First-principles data

## Ge2Si (C2221), neutral vacant Ge site (site 1 of 3), 24-atom cell, Ge-rich
DFT (PBEsol) results
ΔEf: 2.51 eV